First-principles data

unsupported (111) nanosheet comprising 5 cationic layers of orthorhombic Pca21-ZrO2, polarization along c, NH substituted for O on both surfaces, 2 per surface per 46 Å² cell by r2SCAN+rVV10 (remark: not checked against measurements; includes the effect of the field from its faces' net charge) -> surface excess stress per side of the slab, parallel to the 7.17 Å cell axis (negative if compressive) 2.17 N/m, half the slab's total excess 2D stress perpendicular to the 7.17 Å lattice vector (tensile positive) 2.77 N/m, magnitude of the excess stress σxy per face (x along the 7.17 Å cell edge) 0.19 N/m